Computed values

crystal, space group, method, remark, enthalpy of mixing ΔH_mix from the F-43m end members MgScNi4 and MgScCo4 [meV per atom]
MgScCo3Ni, R3m, DFT (LDA), doubtful: it includes the strain energy of another functional's geometry, 1.596